Crystal; Symmetry; Case; Functional; Remark; Formation energy [eV/atom]
Sb2SeTe2; -; freestanding sheet; SevenNet-l3i5+D3(BJ) (machine-learned potential); -; -0.09
Ni7Si4; P-6m2; -; GGA-PBE; -; -0.47
Ti2TaNbCu2Ru2; Pmmm; 1 + 1 superlattice; r²SCAN; -; -0.25
MoS2; -; sheet; rev-vdW-DF2; doubtful: it includes the strain energy of another functional's geometry; -0.97
monoclinic MgZnSi2O6; Cm, No. 8; 1 + 1 superlattice; GGA-PBE; -; -2.30
monoclinic MgCdO2; Cm, No. 8; -; MACE-MPA-0 (machine-learned potential); -; -1.93
trigonal CoPtNi4Cu2; P3m1, No. 156; 2 + 2 superlattice; GGA-PBEsol; -; 0.07
tetragonal Sn3Ge; P-4m2, No. 115; -; GGA-PBEsol; -; 0.03
cubic SnSiO4; F-43m, No. 216; -; r²SCAN; doubtful: it includes the strain energy of another functional's geometry; -2.11
tetragonal KAgTa2O6; P4/mmm, No. 123; 1 + 1 superlattice; MACE-MPA-0 (machine-learned potential); -; -2.48
hexagonal Ti2PI; P-6m2, No. 187; -; GGA-PBE; -; -0.65
monoclinic Ga3AlP2SbAs; Cm, No. 8; 3 + 3 superlattice; r²SCAN; -; -0.41
tetragonal AgPb; P4/mmm, No. 123; 3 + 3 superlattice; GGA-PBEsol; -; 0.05
orthorhombic NaAgCl2; Pmmn, No. 59; 2 + 2 superlattice; r²SCAN; doubtful: it includes the strain energy of another functional's geometry; -1.36
orthorhombic Cd3STe2; Imm2, No. 44; -; PET-OMAD-S+D3(BJ) (machine-learned potential); -; -0.39
PtPdTe2Se2; P2/m; 1 + 1 superlattice; rVV10; doubtful: it includes the strain energy of another functional's geometry; -0.25
tetragonal Ag2CuAl; P4/mmm, No. 123; -; GGA-PBEsol; doubtful: it includes the strain energy of another functional's geometry; -0.06
CsRbCu2S4; C2/m; 2 + 2 superlattice; r²SCAN; -; -0.70
monoclinic W6ReMo; P2/m, No. 10; 1 + 1 superlattice; PW91; -; 0.02
trigonal MnFeNi2Ge2; P-3m1, No. 164; 1 + 1 superlattice; revPBE; doubtful: it includes the strain energy of another functional's geometry; -0.17
monoclinic SnGe3TeSe2S; Pm, No. 6; 2 + 2 superlattice; rev-vdW-DF2; -; -0.26
tetragonal Zn2GeSe4; I-42m, No. 121; -; PET-MAD-S 1.6+D3(BJ) (machine-learned potential); -; -0.62
Na6BiP; P-3m1; 2 + 2 superlattice; revPBE+D3; doubtful: it includes the strain energy of another functional's geometry; -0.34
Al2SeS; -; freestanding sheet; SevenNet-l3i5+D3(BJ) (machine-learned potential); -; -0.74